compound & symmetry & functional & net moment [μB per atom] \\
\hline
ZrOTe & P4/nmm & r2SCAN+rVV10 & 0.0 \\
tysonite-type BiF$_{3}$ & - & r2SCAN0 & 0.0 \\